Task: estimate the r2SCAN result for Cu2HgSiSeS3 (Cm).
Answer: maximum squared thickness-shear coupling factor 6.7 %, maximum effective transverse piezoelectric coefficient e_31,f 0.65 C/m2 and energy-harvesting figure of merit FOM_max 3.4 GPa

Q: What does r2SCAN+rVV10 and r2SCAN give for barium gold tin sulfide (BaAu2SnS4) (C2221)?
A: The maximum squared thickness-shear coupling factor is 0.2 %, the maximum effective transverse piezoelectric coefficient e_31,f is 0.07 C/m2 and the energy-harvesting figure of merit FOM_max is 0.1 GPa.

Task: estimate the r2SCAN result for Mg4 N12 O1 P6 (I-43m).
Answer: maximum squared thickness-shear coupling factor 0.6 %, maximum effective transverse piezoelectric coefficient e_31,f 0.20 C/m2 and energy-harvesting figure of merit FOM_max 0.61 GPa

Q: What does r2SCAN give for half-Heusler lithium zinc antimonide?
A: The maximum squared thickness-shear coupling factor is 7.5 %, the maximum effective transverse piezoelectric coefficient e_31,f is 0.70 C/m2 and the energy-harvesting figure of merit FOM_max is 3.0 GPa.

Q: What does r2SCAN give for magnesium aluminum oxide (Mg7Al22O40) (Cm)?
A: The maximum squared thickness-shear coupling factor is 0.1 %, the maximum effective transverse piezoelectric coefficient e_31,f is 0.10 C/m2 and the energy-harvesting figure of merit FOM_max is 0.14 GPa.

Task: estimate the r2SCAN+U and HSE06 result for titanium oxide (Ti5O9) (P1).
Answer: maximum squared thickness-shear coupling factor 4.2 %, maximum effective transverse piezoelectric coefficient e_31,f 1.22 C/m2 and energy-harvesting figure of merit FOM_max 5.2 GPa

Q: What does r2SCAN+U+rVV10 and HSE06 give for C1 Fe1 O5 (P1)?
A: The maximum squared thickness-shear coupling factor is 10.3 %, the maximum effective transverse piezoelectric coefficient e_31,f is 0.81 C/m2 and the energy-harvesting figure of merit FOM_max is 6.8 GPa.

Q: What does r2SCAN+rVV10 and r2SCAN give for barium bismuth indium sulfide (Ba2BiInS5) (Cmc21)?
A: The maximum squared thickness-shear coupling factor is 1.8 %, the maximum effective transverse piezoelectric coefficient e_31,f is 0.41 C/m2 and the energy-harvesting figure of merit FOM_max is 1.2 GPa.

Task: estimate the r2SCAN result for Cd2ZnS3 (Imm2).
Answer: maximum squared thickness-shear coupling factor 2.8 %, maximum effective transverse piezoelectric coefficient e_31,f 0.30 C/m2 and energy-harvesting figure of merit FOM_max 1.1 GPa

Task: estimate the r2SCAN+U and HSE06 result for NbV2O6 (P1).
Answer: maximum squared thickness-shear coupling factor 7.5 %, maximum effective transverse piezoelectric coefficient e_31,f 1.09 C/m2 and energy-harvesting figure of merit FOM_max 5.6 GPa

Q: What does r2SCAN give for Sr2Cu2SeSF2 (P4mm)?
A: The maximum squared thickness-shear coupling factor is 0.4 %, the maximum effective transverse piezoelectric coefficient e_31,f is 0.10 C/m2 and the energy-harvesting figure of merit FOM_max is 0.09 GPa.

Task: estimate the r2SCAN result for BaB4O7 (barium tetraborate) (Pmn21).
Answer: maximum squared thickness-shear coupling factor 1.8 %, maximum effective transverse piezoelectric coefficient e_31,f 0.81 C/m2 and energy-harvesting figure of merit FOM_max 7.7 GPa